Computed values

Compound  Symmetry  System  Functional  Remark  BEEF-vdW hydrogen adsorption energy E_ads [eV]  CO adsorption energy (BEEF-vdW) [eV]  Difference in adsorption energies (H minus CO) at the BEEF-vdW level [eV]
PdAuBi3  P21/m, #11  (001) slab, slab: large  BEEF-vdW, on RPBE's structures  relaxed again to a volume 8% larger than its try's  0.48  -0.10  0.59